Computed values

compound	system	theory	Rh 4d share of the extra electron's orbital in the relaxed anion [%]	Rh 5s share of the extra electron's orbital in the relaxed anion [%]	F 2p share of the extra electron's orbital in the relaxed anion [%]	root-mean-square radius of the extra electron's orbital in the relaxed anion [Å]
gaseous RhF2	name: rhodium difluoride	ωB97M-V//ωB97X-D3(BJ)	54	37	8	1.5